DFT-LDA predicts that InAl2AsSb2 [I-4m2] (on the lattice of InGa2AsSb2) has a mean nearest-neighbor separation of 2.584 Å and a ⟨d⟩ from the Al site to its 4 NNs of 2.565 Å.